compound & space group & functional & result \\
\hline
Mo2Ti3Hf2N7 & R3m & r²SCAN & density 9.139 g/cm³; mean distance to the nearest neighbour 2.156 Å; lattice constant a 3.072 Å; lattice constant c 52.71 Å; mean distance from the Mo site to its 6 nearest neighbours 2.200 Å \\
Ta2SiGe3 & #5 & r²SCAN & density 10.63 g/cm³; mean distance to the nearest neighbour 2.584 Å; lattice constant a 4.910 Å; lattice constant b 8.853 Å; lattice constant c 5.010 Å; β of the conventional cell 119.3 ° \\